First-principles data

amorphous InGaZnO4 of low density (5.24 g/cm³), O atom (bonded to 1 In, 1 Ga and 1 Zn; 2.78 Å from the defect) at an O vacancy holding two H (charge +2; as one H on metal and a hydroxyl; the missing O was bonded to 2 Ga and 2 Zn; nearest metals Ga at 1.8 Å, Ga at 1.9 Å, Zn at 2.6 Å, Zn at 3.4 Å and Zn at 3.6 Å)
functional: r2SCAN
remark: not checked against measurements; a learned potential made the glass; includes a lasting rearrangement of the glass; without the cell's charged background, about 0.2 eV higher per unit of positive charge; with the core hole its sign may differ
initial-state O 1s binding-energy shift (relative to its element's mean in the defect-free film): 0.09 eV
initial-state O 1s binding-energy shift (relative to the same atom without the defect): 0.00 eV